We ran GGA-PBEsol on Bi2Si2O7 in Fd-3m and found that its effective mass of electrons is 0.37 mₑ.
We ran DFT-LDA on tetragonal Zn2STe in I-42d and found that its effective mass of electrons is 0.12 mₑ.
We ran r²SCAN on beta-cristobalite SiO2 in I-42d and found that its effective mass of electrons is 0.55 mₑ. Experimentally, SiO2 (amorphous) has an electron mass of 0.5 m_e (film, tunnelling effective mass, thermally grown thin oxide, Fowler-Nordheim tunnelling).
We ran GGA-PBEsol on monoclinic MgZnPb2P4O16 in C2/m and found that its effective mass of electrons is 0.56 mₑ.